DFT results

formula  symmetry  theory  result
O8PdSrV2  P-3m1  r2SCAN shifted to the HSE06 gap  refractive index at long wavelengths 2.19; electronic permittivity 4.78; refractive index at 589 nm 2.31; birefringence at long wavelengths 0.035; birefringence at 589 nm 0.091; Abbe number 11
Au2CuSr2  Immm  r²SCAN  resistivity times mean free path along worst axis 26.3 ×10⁻¹⁶ Ω m²